Crystal & System & Functional & Remark & Initial-state ΔBE(Ga 1s) vs. the Ga mean in the defect-free film [eV] & Initial-state gallium 1s core-electron binding energy minus that of the same atom without the defect [eV] \\
\hline
amorphous Ga-Zn oxide (Ga:Zn = 2:1) & Ga atom (bonded to 4 O; 2.84 Å from the defect) at interstitial H (charge -1; as a hydroxyl; nearest metals Ga at 2.4 Å, Ga at 2.5 Å, Ga at 2.6 Å, Ga at 2.8 Å and Zn at 3.0 Å) & r2SCAN & not checked against measurements; a learned potential made the glass; metals trap two of the electrons; includes a lasting rearrangement of the glass; without the cell's charged background, about 0.2 eV higher per unit of positive charge; with the core hole its sign may differ & 0.31 & -0.01 \\
amorphous In-Ga-Zn oxide (In:Ga:Zn = 1:4:1) & Ga atom (bonded to 5 O; to 4 O without the defect; 2.84 Å from the defect) at an O vacancy (charge +2; the missing O was bonded to 3 Ga; nearest metals Ga at 2.4 Å, Ga at 2.8 Å, Ga at 2.9 Å, Ga at 3.2 Å and Ga at 3.3 Å) & r2SCAN & not checked against measurements; a learned potential made the glass; includes a lasting rearrangement of the glass; without the cell's charged background, about 0.2 eV higher per unit of positive charge; with the core hole its sign may differ & -0.06 & -0.06 \\
In-Ga-O in the amorphous phase (In:Ga at. ratio 1:5) & Ga atom (bonded to 4 O; 3.31 Å from the defect) at interstitial H (charge +1; as a hydroxyl; nearest metals Ga at 2.4 Å, Ga at 2.5 Å, In at 2.5 Å, Ga at 2.7 Å and Ga at 3.3 Å) & r2SCAN & not checked against measurements; a learned potential made the glass; without the cell's charged background, about 0.2 eV higher per unit of positive charge; with the core hole its sign may differ & -0.02 & -0.03 \\
Ga$_2$O$_3$ in the amorphous state & Ga atom (with a share of the trapped electrons; neighbours O at 1.85, 1.87 and 1.90 Å; nearest metal Ga at 2.44 Å; 3.36 Å from the defect) at interstitial H (charge -1; as a hydroxyl; nearest metals Ga at 2.4 Å, Ga at 2.6 Å, Ga at 3.0 Å, Ga at 3.4 Å and Ga at 3.4 Å) & r2SCAN & not checked against measurements; a learned potential made the glass; metals trap two of the electrons; includes a lasting rearrangement of the glass; without the cell's charged background, about 0.2 eV higher per unit of positive charge; with the core hole its sign may differ & -0.77 & -0.63 \\
amorphous 2:3:1 indium-gallium-zinc oxide & Ga atom (bonded to 4 O; 3.28 Å from the defect) at an O vacancy holding one H (charge +1; as H on metal; the missing O was bonded to 2 Ga and 1 Zn; nearest metals Ga at 1.7 Å, Zn at 2.2 Å, Ga at 2.2 Å, Zn at 2.8 Å and Ga at 3.2 Å) & r2SCAN & not checked against measurements; a learned potential made the glass; includes a lasting rearrangement of the glass; without the cell's charged background, about 0.2 eV higher per unit of positive charge; with the core hole its sign may differ & 0.49 & -0.04 \\
Ga-Zn-O in the amorphous phase (Ga:Zn at. ratio 1:1) & Ga atom (bonded to 4 O; 2.06 Å from the defect) at an O vacancy (charge 0; the missing O was bonded to 3 Ga; nearest metals Ga at 1.5 Å, Ga at 1.9 Å, Ga at 2.1 Å, Zn at 3.2 Å and Zn at 3.6 Å) & r2SCAN & not checked against measurements; a learned potential made the glass; includes a lasting rearrangement of the glass; with the core hole its sign may differ & 0.26 & -0.27 \\
Ga-Zn-O in the amorphous phase (Ga:Zn at. ratio 5:1) & Ga atom (bonded to 4 O; 3.86 Å from the defect) at an O vacancy with one H 4.0 Å away (charge +1; as H on metal; the missing O was bonded to 3 Ga; the metals nearest to the vacant site are Ga at 1.7 Å, Ga at 2.1 Å, Ga at 2.4 Å, Ga at 3.0 Å and Ga at 3.4 Å) & r2SCAN & not checked against measurements; a learned potential made the glass; includes a lasting rearrangement of the glass; without the cell's charged background, about 0.2 eV higher per unit of positive charge; with the core hole its sign may differ & -0.09 & 0.06 \\